Simulation summary

Crystal  Symmetry  Method  Remark  Formation energy per atom [eV per atom]  observed
Ca3MgO12  C2  GGA-PBEsol  -  -1.45  -
Mg2O4Ti  I-42d  r²SCAN  -  -3.10  Mg2O4Ti (Fd-3m): formation enthalpy -2164 kJ/mol (298 K)
Sn2ZrO4  P42/mbc  GGA-PBEsol  -  -2.20  -
NbO4V  P2_1/m  DFT-LDA  doubtful: it includes the strain energy of another functional's geometry  -2.67  -
MgPd5Al2  I4/mmm  GAM  -  -0.69  -
Hf2NbO8Sc  I-4m2  GGA-PBEsol  -  -3.09  -
AlCo2Cu2Ni  Imm2  r2SCAN+rVV10  doubtful: it includes the strain energy of another functional's geometry  0.02  -
Al2As3In2Sb  Cmmm  r²SCAN  -  -0.09  -
S2ScTl  R-3m  r²SCAN  -  -1.60  -
LaRhSi2  Cmcm  DFT-LDA  doubtful: it includes the strain energy of another functional's geometry  -0.96  -
NbPdSe6Ta  Cm  HSE  doubtful: it includes the strain energy of another functional's geometry  -0.82  -
BiLuO4  P2_1/c  r2SCAN+D3(BJ)  -  -2.23  -